{"compound": "O vacancy near the interface of SiO2-on-Si(001) (structure model 2)", "system": "1.4 Å into the amorphous SiO2 from interface 1, total charge 0, reaction: Si-Si + H2O → Si-OH + H-Si", "method": "r2SCAN+rVV10 + transition-state theory with a kT/h prefactor", "remark": "one path at one site in one model; not checked against measurements", "log10(k_reverse [s⁻¹]) at 125 °C, incl. ZPE": -15.9, "log10(k_reverse [s⁻¹]) at 400 °C, incl. ZPE": -3.9}